First-principles data

* Si(100)-(2×1), with one H on each dimer atom, one impact of a neutral 25 eV Ar atom, incident along the normal, aimed at a point 0.1 Å from the middle of the widest gap between the top atoms, on a line that passes 1.91 Å from Si 1.2 Å below the top and 0.15 Å from Si 2.5 Å below the top, slab at 0 K, at the moment of the greatest force on the projectile: r2SCAN molecular dynamics (remark: the slab is thin for this impact; one trajectory, not a mean) signed depth of the projectile from the uppermost host atom (positive downward) 1.09 Å